DFT results

cadmium diiodide, Te on the I site (Te_I) in a sheet, 1/24 substitution; GAM; net spin moment of the cell: 1 μB; largest spin moment on one atom: 0.263 μB